1. gaseous MoCl3(NEt2)⁻, quartet, anion of: trichloro(diethylamido)molybdenum: ωB97X-D3(BJ) shortest center-to-ligand Mo-Cl distance 2.352 angstrom, longest center-to-ligand Mo–Cl distance 2.410 angstrom, r(Mo-N) 1.935 angstrom, smallest angle subtended at molybdenum by two bonded chlorine atoms 97 deg, θ_max(Cl–Mo–Cl) 146 deg, θ_min(Cl–Mo–N) 96 deg
2. the (107)[010] symmetric tilt grain boundary in C11b WSi2: r²SCAN maximum interstitial hole radius (hole center to nearest nucleus) 2.14 angstrom
3. GaN (P6_3mc, hexagonal), wurtzite structure, under a constant hydrostatic tension of 2 GPa, in tension along [0001], other stresses relaxed, stress and strain counted from the hydrostatic state: RPBE true stress at 12.5% tensile strain 23.6 GPa, true stress at 13.1% tensile strain 23.2 GPa, true stress at 13.8% tensile strain 22.7 GPa, true stress at 15% tensile strain 20.2 GPa
4. gas-phase dissociative electron attachment e⁻ + Ni(CO)(CNMe) → Ni(CO)⁻ + CNMe, CNMe: methyl isocyanide: r²SCAN-D4//ωB97X-D3(BJ) (remark: not checked against measurements) thermochemical threshold at 0 K 1.50 eV
5. Cu2O(100) with 5.6 bridging OH/nm² (model of native copper oxide), reaction O-H* + AlMe3 → O-AlMe2* + CH4 (AlMe3 = trimethylaluminium), 1.43 nm² cell, gas at 10 Pa: transition-state theory on r²SCAN+rVV10 (remark: this method missed its lab check on sticking probabilities) activation energy of the reaction from the adsorbed state, from the local Arrhenius slope at 250 °C 0.44 eV, log10 of the frequency factor for reaction of the adsorbed molecule in s⁻¹ at 250 °C 12.8, log10(k/s⁻¹) from the adsorbed state at 250 °C 8.5, log10 kr (reverse reaction, kr in s⁻¹) at 250 °C -1.8, base-10 logarithm of the reactive sticking coefficient, 250 °C 0.0
6. otherwise H-covered Si(001)-2×1, with one As atom just under the site, reaction SiHCl3(g) → SiHCl2* + Cl* (dissociative adsorption) at the two atoms of one dimer (bare Si and bare Si), 2.36 nm² cell: HSE06-D3(BJ)//r²SCAN+rVV10 (remark: not checked against measurements) ΔE_ads before reaction (negative if bound) -0.57 eV, energy of reaction, from isolated reactants to product -1.74 eV
7. 4H-SiC (P63mc), P on Si's site next to interstitial N, 4H polytype, charge +1, spin 1/2, on the quasi-cubic site of Si, about C1 symmetry, nucleus: P with 4 C at 1.73 to 1.82 Å, part of the defect, 1.73 Å from the atom with the most spin: r²SCAN on HSE06 geometries (remark: the isotropic part lacks core polarization) isotropic component of the phosphorus-31 hyperfine tensor -74.3 MHz, ³¹P dipolar HFC A_dip (A∥ = A_iso + 2A_dip) -3.79 MHz
8. hafnon (HfSiO4), bismuth-for-hafnium substitution (Bi_Hf), in its lowest form at each charge: DD-r²SCAN (remark: not checked against measurements) (+/0) CTL above the VBM 2.70 eV, dε(+1/0)/dP, referenced to the VBM 41 meV/GPa, pressure coefficient of the (+1/0) transition level relative to the conduction band, as depth below the CBM -17 meV/GPa
9. IrSn2 (Fm-3m, cubic), r2SCAN structure: r²SCAN+SOC mean Fermi velocity vF 7.88 ×10⁵ m/s
10. gas-phase reaction WCl4(OH)2 → WCl3(OH)2 + Cl: r²SCAN-D4//PBE0-D3(BJ) bond dissociation enthalpy (BDE) at 298 K 256.7 kJ mol⁻¹
11. decomposition of Al(CH3CH(CH2)CH3)2Cl* to Al(CH3CH(CH2)CH3)Cl* and CH3CH(CH2)CH3* on the Al/Rh-terminated (110) surface of RhAl: optB88-vdW//rev-vdW-DF2 (remark: the same calculation in rev-vdW-DF2 missed its lab check; an adsorbate has partly split) activation barrier relative to the adsorbed reactant 0.51 eV
12. monoclinic Ga2O3, lithium-for-gallium substitution (Li_Ga), on the Ga site with 4 O neighbours at a mean 1.84 Å, net spin 2 μB at charge 0 and 1 μB at charge -1: HSE06 (remark: the carrier changes its orbital on the way; the host also self-traps holes; such barriers missed their lab check, and real ones can be far lower) non-radiative hole-capture barrier by Marcus theory, starting from charge state -1 0.01 eV
13. bare TiN(100), ordered monolayer of the phosphonic acid C2H7O3P (R-PO(OH)2 → RPO3H* + ½ H2, R = ethyl): optB88-vdW on rev-vdW-DF2 geometries (remark: not checked against measurements; a small difference, which magnifies errors) reaction energy per additional molecule as coverage goes from 3.20 to 3.74 nm⁻² (negative if favourable) -2.9 eV, reaction energy per additional molecule as coverage goes from 3.74 to 4.48 nm⁻² (negative if favourable) -3.6 eV
14. gaseous HfO(OH), name: hydroxooxohafnium: ωB97M-V without VV10//ωB97X-D3(BJ) μ_tot 3.49 D
15. Au (Fm-3m, cubic), substitutional rhenium atom (Re_Au): PBEsol (remark: this method missed its lab check) principal value of the isotropic elastic dipole tensor, P (positive = expansive) -2.3 eV
16. H at an interstitial site near the interface between (0001)-oriented 4H-SiC and its Al2O3 overlayer, 4.9 Å into the amorphous Al2O3 from interface 1, the Si face, (0001), of 4H-SiC against Al2O3, bonded to 1 O at charge +1, bonded to 2 Al at charge -1, Fermi level at the VBM of 4H-SiC, against H2 molecules: HISS (remark: one site in one model; its depth differs with its charge; not checked against measurements) defect formation energy E_f for q = -1 3.03 eV
17. a-Al2O3 functionalized with OH at 7.2 groups/nm², Cl atom (in a molecule with no bond to the surface; bonded to Si; accepting an H bond from O) of intact adsorbed SiMe3Cl, coverage 0.90 per nm²: r²SCAN ΔSCF on r²SCAN+rVV10 geometries (remark: not checked against measurements; one small patch, and a learned potential made the glass; the surface is metastable, as it has a lower form; at best metastable, as a reacted form is lower) Cl 2p3/2 XPS chemical shift from Cl bound to Si in gas-phase chlorotrimethylsilane (TMSCl) -0.58 eV, initial-state part of the Cl 2p3/2 shift (relative to Cl bonded to Si in gaseous SiMe3Cl) 0.36 eV, final-state (screening) part of the Cl 2p3/2 shift (relative to Cl bonded to Si in gaseous SiMe3Cl) -0.94 eV
18. halite-type AlN with indium replacing 8.33% of the host cations, stress-free, one quasi-random Al44In4N48 cell: HSE06 on r²SCAN+rVV10 geometries (remark: the same calculation in r2SCAN+rVV10 missed its lab check) energy above the wurtzite phase 404.7 meV per formula unit
19. Si0.5Ge0.5(100)-(2×1), with one H on each dimer atom, Al atom (bonded to H and 3 Cl) of intact adsorbed AlCl3, coverage 0.82 per nm²: PBEsol ΔSCF on r²SCAN+rVV10 geometries (remark: not checked against measurements; one random arrangement of the alloy) Al 2p3/2 XPS peak shift in binding energy, referenced to Al with 3 bonded Cl neighbours in AlCl3 vapour -3.05 eV
20. isolated neutral Ni–Se atom pair, lowest electronic state found, positive if the Se end is positive: scalar-relativistic r²SCAN electric dipole moment μ(r = 0.6 Å) 2.32 D, electric dipole moment μ(r = 0.7 Å) 1.49 D, electric dipole moment μ(r = 0.8 Å) -0.11 D, electric dipole moment μ(r = 0.9 Å) -1.33 D, electric dipole moment μ(r = 1 Å) -1.15 D, electric dipole moment μ(r = 1.1 Å) -0.32 D
21. gas-phase reaction CH3CH2CH2CH3 → CH3CHCHCH3 + H2: r²SCAN+rVV10//PBE0-D3(BJ) (remark: not checked against measurements) enthalpy change for the reaction at 298 K 119.2 kJ mol⁻¹
22. monoclinic HfO2 (P2_1/c, monoclinic), complex of an indium-for-hafnium substitution and the oxygen vacancy (In_Hf–V_O), on the O site with 3 Hf neighbours at a mean 2.08 Å, net spin 0 μB at charge -1 and 1 μB at charge -2: DD-r²SCAN (remark: such values missed their lab check) vertical absorption energy for exciting an electron from the defect at charge -2 to the conduction band 1.54 eV
23. α-cristobalite SiO2(101) with 4.9 single Si-OH groups per nm², reaction O-MoCl4* + iPrOH → O-MoCl3(OiPr)* + HCl (co-reactant's ligand exchange; following O-H* + MoCl5 → O-MoCl4* + HCl; the grafted Mo is bonded to one O of the surface), 1.63 nm² cell: rev-vdW-DF2//r²SCAN+rVV10 (remark: not checked against measurements) ΔE_ads before reaction (negative if bound) -1.11 eV, ΔE_rxn from the separated reactants to the separated products 0.05 eV, reaction energy for the lowest-energy site found, between separated reactants and separated products -0.56 eV, energy change from separated reactants to products still adsorbed on the surface -0.35 eV, ΔE_des of the gaseous product 0.40 eV
24. bare Mo(110) surface, reaction Ru(EtCp)(dmpd) → Ru(dmpd)* + EtCp* (Ru(EtCp)(dmpd) = (2,4-dimethylpentadienyl)(ethylcyclopentadienyl)ruthenium), 1.12 nm² cell: r²SCAN+rVV10 Ru-C interatomic distance at the TS geometry (min. of 5 bonds broken in the reaction) 2.24 angstrom, longest ruthenium–carbon distance in the transition state among the 5 such bonds broken in the reaction 3.85 angstrom, lower bound on ν_imag of the transition state 32 cm⁻¹